crystal, case, functional, remark, result
surface reaction NH2N_ads → NH2_ads + N_ads on single-crystal Ru(0001), -, RPBE//rev-vdW-DF2, -, reaction barrier measured from the adsorbed reactant 0.48 eV
the reaction Mo(acac)3* → Mo(acac)2* + acac* on Mo(110), acac: acetylacetonate, optB88-vdW//rev-vdW-DF2, "the same calculation in rev-vdW-DF2 missed its lab check; the barrier may be too low, as DFT didn't follow the whole path; an earlier saddle may be higher", reaction barrier measured from the adsorbed reactant 0.94 eV; TS energy vs. gas-phase reactant -5.56 eV
reaction Rh(acac)(CO)2* → Rh(CO)2* + acac* on Rh(111) precovered with 1.3 acac per nm², "1.57 nm² cell, acac: acetylacetonate", optB88-vdW//rev-vdW-DF2, the same calculation in rev-vdW-DF2 missed its lab check on clean surfaces' barriers, "reaction barrier measured from the adsorbed reactant 1.18 eV; TS energy vs. gas-phase reactant -2.12 eV; TS energy shift, covered minus clean surface, gas-referenced 0.17 eV"
surface reaction HCN_ads → CH_ads + N_ads on single-crystal Ir(111), -, r2SCAN+rVV10//rev-vdW-DF2, the same calculation in rev-vdW-DF2 missed its lab check, reaction barrier measured from the adsorbed reactant 0.86 eV; TS energy vs. gas-phase reactant -0.80 eV